SrVO$_{6}$P (#14), (102)-oriented surface | r²SCAN | E$_{surf}$ 0.53 J m-2
CoCuAl3 (P3m1), (0001) surface, no spin | r²SCAN | E$_{surf}$ 1.83 J m-2
Sn$_{2}$Ba$_{3}$ (#96), (101)-oriented surface | r2SCAN+rVV10 | E$_{surf}$ 0.69 J m-2
Hf$_{4}$N$_{3}$ (#166), (10$\bar{1}$4)-oriented surface | GGA-PBEsol | E$_{surf}$ 2.27 J m-2
HgAg$_{2}$GeTe$_{4}$ (#82), (101)-oriented surface | r²SCAN | E$_{surf}$ 0.23 J m-2
AuSc$_{3}$O (#140), (211)-oriented surface | r²SCAN | E$_{surf}$ 1.61 J m-2
ZnErRbSe$_{3}$ (#63), (041)-oriented surface | r²SCAN | E$_{surf}$ 0.41 J m-2
In$_{2}$Sc$_{2}$Rb$_{2}$O$_{7}$ (#162), (10$\bar{1}$0)-oriented surface | r²SCAN | E$_{surf}$ 0.96 J m-2
Zn2GeO4 (Pnma), (310) surface | r²SCAN | E$_{surf}$ 0.85 J m-2
AlIrTiLi (#216), (111)-oriented surface | r²SCAN | E$_{surf}$ 1.60 J m-2
ordered ZnSnAs$_{0.5}$P$_{1.5}$ (#5), (30$\bar{1}$)-oriented surface | r²SCAN | E$_{surf}$ 0.82 J m-2
Zn$_{3}$Sr$_{4}$Si$_{5}$ (#194), (10$\bar{1}$1)-oriented surface | r²SCAN | E$_{surf}$ 0.87 J m-2
Pd$_{5}$Mn (#189), (11$\bar{2}$0)-oriented surface | r²SCAN | E$_{surf}$ 1.57 J m-2
Fe2NdGe2 (No. 139), (104)-oriented surface | r²SCAN | E$_{surf}$ 1.30 J m-2
Ti$_{2}$Zn$_{3}$O$_{7}$ (#36), (100)-oriented surface | r²SCAN | E$_{surf}$ 1.11 J m-2
CuIrLa (#62), (001)-oriented surface | r²SCAN | E$_{surf}$ 1.19 J m-2